Task: estimate the r2SCAN-L result for AuInAg2 (P4mm) (on the lattice of AuInSn2) (remark: doubtful).
Answer: avg. Fermi velocity v$_F$ 7.693 10⁵ m/s